Simulation summary

| Compound | System | Theory | Remark | Energy change on moving the solute from a substitutional site in bulk Ru to the most stable segregation site [eV] |
|---|---|---|---|---|
| hcp Ru (10-12)[1-210] symmetric tilt grain boundary containing Co | solute coverage of one atom per 0.69 nm² | RPBE | the same calculation in r2SCAN missed its lab check | -0.46 |